First-principles data

1. ThNiSi(1 1 0) slab (I4_1md), 5.7 Å thick film: r2SCAN+rVV10 density of states within about 0.2 eV of the Fermi level 0.859 states/eV per atom
2. PtPd3Ni4(1 0 0) slab (I4/mmm), 9.4 Å thick film: AM05 density of states within about 0.2 eV of the Fermi level 1.736 states/eV per atom, spin polarisation near the Fermi level -69.37 %, largest spin moment on one atom 0.859 μB
3. ZrIrPdAl(1 1 0) slab (F-43m), 4.5 Å thick film: HLE17 density of states within about 0.2 eV of the Fermi level 0.582 states/eV per atom
4. Hf2Pd3Ag(1 1 0) slab (P4mm), 4.8 Å thick film: GGA-PBEsol density of states within about 0.2 eV of the Fermi level 0.674 states/eV per atom
5. La6GaSn2 (P-62m), (10-10) surface, 14.1 Å film: HSE06 density of states within about 0.2 eV of the Fermi level 1.000 states/eV per atom
6. Cu3GeO4, (010) slab, roughly 11 angstroms thick, using the ordered phase's crystallographic axes: r²SCAN density of states within about 0.2 eV of the Fermi level 0.327 states/eV per atom, spin polarisation near the Fermi level -97.30 %, largest spin moment on one atom 0.374 μB
7. Ni2Zn2Ge(10-10) slab (P-3m1), 3.4 Å thick film: HSE06 density of states within about 0.2 eV of the Fermi level 0.418 states/eV per atom
8. HfTiAuCu(1 1 0) slab (P4mm), 9.3 Å thick film: HISS density of states within about 0.2 eV of the Fermi level 0.485 states/eV per atom
9. IrAg2Zn8(0 0 1) slab (Immm), 11.3 Å thick film: LDA (remark: doubtful) density of states within about 0.2 eV of the Fermi level 0.328 states/eV per atom
10. Ag6Al(0 0 1) slab (C2/m), 6.3 Å thick film: r²SCAN density of states within about 0.2 eV of the Fermi level 0.284 states/eV per atom
11. LaRuCo2(11-20) slab (R3m), 6.2 Å thick film: HSE06 density of states within about 0.2 eV of the Fermi level 0.353 states/eV per atom, spin polarisation near the Fermi level -10.65 %, largest spin moment on one atom 2.265 μB
12. Ti8Ta(1 1 0) slab (I4/mmm), 6.1 Å thick film: HSEsol density of states within about 0.2 eV of the Fermi level 1.374 states/eV per atom